## Y8CoAu2 (space group C2/m)
r²SCAN results
C$_{46}$: 5.5 GPa